Simulation summary

| Compound | System | Functional | Remark | Result |
|---|---|---|---|---|
| low-density amorphous InGaZnO4 (5.24 g/cm³) | O atom (bonded to 2 In, 1 Ga and 1 Zn at 1.86 to 2.41 Å), pristine, quenched model 7 | r²SCAN | such values missed their lab check; a learned potential made the glass | quadrupole coupling C_Q of ¹⁷O 3.09 MHz; field-gradient asymmetry η 0.61 |
| a-In–Ga–Zn–O with cation ratio In:Ga:Zn = 1:2:1 | O atom (neighbours Ga at 1.84 Å (which has 5 O), Ga at 1.89 Å (5 O), In at 2.13 Å (6 O); 2.68 Å from the defect) at an O vacancy holding two H (charge 0; as two H on metals; the missing O was bonded to 1 Ga and 3 Zn; nearest metals Zn at 1.7 Å, Zn at 1.9 Å, Zn at 1.9 Å, Ga at 2.4 Å and In at 3.5 Å) | r²SCAN | such values missed their lab check; a learned potential made the glass; includes a lasting rearrangement of the glass | quadrupole coupling C_Q of ¹⁷O 3.81 MHz; field-gradient asymmetry η 0.82 |
| a-Ga-Zn-O (cation ratio Ga:Zn = 1:5) | O atom (bonded to 3 Zn; 1.79 Å from the defect) at interstitial H (charge -1; as a hydroxyl; nearest metals Ga at 2.4 Å, Zn at 2.5 Å, Zn at 2.5 Å, Zn at 2.6 Å and Zn at 3.0 Å) | r²SCAN | such values missed their lab check; a learned potential made the glass; it may ionize in a larger cell; metals trap two of the electrons, and in HSE06 such forms are almost never as stable as charge +1; includes a lasting rearrangement of the glass | quadrupole coupling C_Q of ¹⁷O 3.52 MHz; field-gradient asymmetry η 0.87 |
| a-In–Ga–Zn–O with cation ratio In:Ga:Zn = 4:1:1 | O atom (bonded to 2 In and 1 Ga at 1.90 to 2.07 Å), pristine, quenched model 3 | r²SCAN | such values missed their lab check; a learned potential made the glass | quadrupole coupling C_Q of ¹⁷O 4.90 MHz; field-gradient asymmetry η 0.47 |
| amorphous In-Ga oxide (In:Ga = 1:5) | O atom (bonded to 3 Ga; 1.90 Å from the defect) at interstitial H (charge +1; as a hydroxyl; nearest metals Ga at 2.4 Å, Ga at 2.5 Å, In at 2.7 Å, Ga at 2.8 Å and Ga at 3.0 Å) | LAK on r2SCAN geometries | such values missed their lab check; a learned potential made the glass | quadrupole coupling C_Q of ¹⁷O 4.22 MHz |
| a-Ga-Zn-O (cation ratio Ga:Zn = 1:2) | O atom (bonded to 1 Ga and 3 Zn; 2.58 Å from the defect) at an O vacancy holding one H (charge -1; as H on metal; the missing O was bonded to 4 Zn; nearest metals Zn at 1.6 Å, Zn at 1.8 Å, Zn at 1.9 Å, Zn at 2.1 Å and Zn at 2.9 Å) | LAK on r2SCAN geometries | such values missed their lab check; a learned potential made the glass; it may ionize in a larger cell; metals trap two of the electrons, and in HSE06 such forms are almost never as stable as charge +1 | quadrupole coupling C_Q of ¹⁷O -3.20 MHz |
| a-Ga-Zn-O (cation ratio Ga:Zn = 1:1) | O atom (bonded to 2 Ga and 2 Zn; to 2 Ga and 1 Zn without the defect; 2.50 Å from the defect) at an O vacancy holding one H (charge -1; as H on metal; the missing O was bonded to 1 Ga and 3 Zn; nearest metals Ga at 1.5 Å, Zn at 1.7 Å, Zn at 1.8 Å, Zn at 2.0 Å and Ga at 3.3 Å) | HSE06 on r2SCAN geometries | such values missed their lab check; a learned potential made the glass; metals trap two of the electrons, and in HSE06 such forms are almost never as stable as charge +1 | quadrupole coupling C_Q of ¹⁷O 5.14 MHz |